Computed values

Crystal & Symmetry & Case & Method & Remark & Boron-11 hyperfine tensor eigenvalue closest to zero [MHz] & Intermediate-magnitude principal value of A(¹¹B) [MHz] & Principal ¹¹B hyperfine coupling constant with the largest absolute value [MHz] & Core polarisation term of the ¹¹B isotropic HFCC [MHz] \\
\hline
BN & F-43m & C on B's site next to Mg on B's site, charge +1, spin 1/2, about Cs symmetry, nucleus: B with 4 N at 1.52 to 1.57 Å, 1.52 Å from the atom with the most spin & HSE06 & in a test radical the isotropic part was over 25% off the all-electron value & -15.3 & -18.3 & -21.2 & 1.14 \\